## the reaction Ru(tmm)(CO)3* → Ru(CH2C(CH)CH2)(CO)3* + H* on Ru(0001) precovered with 7.5 NH per nm², 1.59 nm² cell, tmm: trimethylenemethane
rev-vdW-DF2 results
r(C···H) of the scissile bond in the transition structure: 1.73 angstrom
magnitude of the imaginary frequency at the transition state in the rigid-slab approximation: 563 cm-1
total net Bader charge of the adsorbed species in the TS geometry: -1.47 e
ΔE_ZPE‡ for the forward reaction: -0.11 eV